Computed values

Task: estimate the r²SCAN+rVV10 result for a neutral Te interstitial in Sn2Ge6Se7Te in Pm (32 atoms/cell).
Answer: theoretical largest gap near EF 0.619 eV and theoretical energy of the lowest unoccupied state relative to the highest occupied state 0.619 eV

Task: estimate the PET-OMAD-S (machine-learned potential) result for MgCd2ZnTe4 in P-42m.
Answer: enthalpy of formation -0.49 eV per atom

Q: What does PBEsol+DMFT give for MnPt5As in P4/mmm?
A: The theoretical band-gap energy is 0.00 eV.

Q: What does WC give for a (111)-oriented WIr3 surface in Pm-3m (film thickness 6.7 Å)?
A: The theoretical band-gap energy is 0.00 eV.

Q: What does HSE12s give for P at the O position (site 1 of 9) in La4LuScO9 in Cm (substitution level 1/18)?
A: The theoretical largest gap near EF is 1.850 eV, the theoretical energy of the lowest unoccupied state relative to the highest occupied state is 1.605 eV, the total spin moment ms of the cell is 1 μ_B and the largest local spin magnetic moment μ_spin is 0.548 μ_B.

Task: estimate the PET-MAD-S 1.6 (machine-learned potential) result for FrLi2AgS2 in C2/m.
Answer: enthalpy of formation -0.94 eV per atom

Q: What does SG4 give for a (10-10) film of La3RhNi2Sn3 (about 13 Å thick (on the ordered crystal's own axes), with Y for the outermost La)?
A: The electronic DOS in a window of about ±0.2 eV centered on the Fermi energy is 0.596 states/eV per atom.

Task: estimate the r2SCAN meta-GGA result for Al substituting for Sn in D019 Ti3Sn in P63/mmc (1 in 6).
Answer: electronic DOS in a window of about ±0.4 eV centered on the Fermi energy 1.047 states/eV per atom

Q: What does DFT (PBEsol) give for B substituting for C (next to 3 Ta and 3 V) in TiTa2VC3 in R3m (1 in 12) (remark: doubtful: the average over energy may be far from the value at the Fermi level itself, and can even change the other way)?
A: The electronic DOS in a window of about ±0.4 eV centered on the Fermi energy is 0.570 states/eV per atom.

Task: estimate the DFT (PBEsol) result for the (110) surface of Ti2RuNi2Al5 in P4/mmm (4.1 Å film).
Answer: electronic DOS in a window of about ±0.2 eV centered on the Fermi energy 0.775 states/eV per atom, spin polarisation of the electronic states near the Fermi level -2.86 % and largest local spin magnetic moment μ_spin 0.654 μ_B

Task: estimate the AM05 result for a neutral In monovacancy in InGeBr3 in P-1 (30-atom supercell, elemental reference states) (remark: doubtful: it includes the strain energy of another functional's geometry).
Answer: E_form 0.70 eV

Q: What does DFT (PBEsol) give for a (110)-oriented CoPtNi2Al4 surface in P4mm (film thickness 4.1 Å)?
A: The γ_surf is 1.89 J/m2.

Q: What does DFT (PBEsol) give for Ti2PtSi2 in P4/mbm?
A: The bulk elastic modulus is 183 GPa.

Q: What does DFT-LDA give for TiZn6 in R-3m?
A: The theoretical band-gap energy is 0.00 eV.

Task: estimate the HISS result for a (10-10)-oriented Ba2Mg6Sn3 surface in P-62m (film thickness 15.1 Å).
Answer: electronic DOS in a window of about ±0.2 eV centered on the Fermi energy 0.280 states/eV per atom

Task: estimate the MS-PBEl result for the (110) surface of Ta5Ru in P4/mmm (4.5 Å film) (remark: doubtful: it includes the strain energy of another functional's geometry).
Answer: γ_surf 2.66 J/m2

Q: What does r2SCAN meta-GGA give for Li at the Cu position in CuFeCoGe2 in P2/c (substitution level 1/6)?
A: The a-axis lattice constant is 3.881 angstrom, the cell length b is 6.591 angstrom, the c-axis lattice parameter is 4.901 angstrom, the average of the 12 shortest interatomic distances from the doping site is 2.587 angstrom and the relative change in volume per atom is -0.042 %.

Q: What does optPBE-vdW give for Ir at the Pt position (next to 3 Hf, 1 In and 8 Pt) in HfPt4In in P2_1/m (substitution level 1/16) (remark: doubtful: it includes the strain energy of another functional's geometry)?
A: The substitutional energy is 0.70 eV.

Q: What does HSE06 hybrid DFT give for a (100)-oriented InGa4P2As3 surface in I-4m2 (film thickness 6.0 Å)?
A: The conduction band minimum below the vacuum level is 4.62 eV.

Task: estimate the DFT-LDA result for Sn substituting for Ga (site 4 of 7) in Ga7AlP2Sb6 in Cm (1 in 21).
Answer: theoretical energy of the lowest unoccupied state relative to the highest occupied state 0.000 eV

Task: estimate the r²SCAN+D3(BJ) result for Ta2Te8ICl in P1.
Answer: theoretical band-gap energy 0.44 eV

Q: What does HSEsol give for LaZn2As2 in P-3m1?
A: The electronic DOS in a window of about ±0.2 eV centered on the Fermi energy is 0.307 states/eV per atom.

Q: What does optB86b-vdW give for Au substituting for Ti in geikielite (MgTiO3) in R-3 (1 in 14)?
A: The theoretical largest gap near EF is 1.791 eV and the theoretical energy of the lowest unoccupied state relative to the highest occupied state is 0.000 eV.
Measurements on undoped MgTiO3 (geikielite, R-3) find a band gap of 3.7 eV.

Q: What does DFT-LDA give for a (110)-oriented Ba2MgBi2 surface in Cmc2_1 (film thickness 14.4 Å) (remark: doubtful: it includes the strain energy of another functional's geometry)?
A: The γ_surf is 0.80 J/m2.

Q: What does HSE06 hybrid DFT give for Au4Ag3In2 in C2/m?
A: The theoretical band-gap energy is 0.00 eV.

Task: estimate the r2SCAN meta-GGA result for As at the O position (next to 2 Ca and 4 Sr) in Sr3CaO4 in Pm-3m (substitution level 1/16).
Answer: a-axis lattice constant 5.183 angstrom, average of the 6 shortest interatomic distances from the doping site 2.824 angstrom and relative change in volume per atom 6.076 %

Task: estimate the AM05 result for Li2PbSnS2Se2 in P2 (remark: doubtful: it includes the strain energy of another functional's geometry).
Answer: enthalpy of formation -0.74 eV per atom

Q: What does r2SCAN meta-GGA give for Zr3TiW2Si4 in Amm2?
A: The shear sound speed (polycrystalline) is 3.785 km s⁻¹ and the θD^el is 490.9 K.

Q: What does SCAN give for the (001) face of LiO2 (lithium superoxide) in Pbca (film thickness 7.4 Å) (remark: doubtful: it includes the strain energy of another functional's geometry)?
A: The γ_surf is 0.42 J/m2.

Q: What does r2SCAN meta-GGA give for the (110) surface of Fr2NaAlCl6 in Fm-3m (14.6 Å film)?
A: The ionization potential is 6.79 eV.

Q: What does DFT-LDA give for Ag at the Mg position in BaMgBiF in P4/nmm (substitution level 1/8) (remark: doubtful: it includes the strain energy of another functional's geometry)?
A: The substitutional energy is 1.02 eV.

Task: estimate the HSE06 hybrid DFT result for HfZrCTe in P-3m1.
Answer: electronic DOS in a window of about ±0.2 eV centered on the Fermi energy 0.192 states/eV per atom